First-principles data

| crystal | space group | system | method | V/N [A^3/atom] |
|---|---|---|---|---|
| tetragonal YCuRh2C | #123 | - | MS1 | 14.2 |
| trigonal MgZn5O6 | #164 | +1% axial strain in the [0001] direction | MACE-MPA-0 (machine-learned potential) | 10.1 |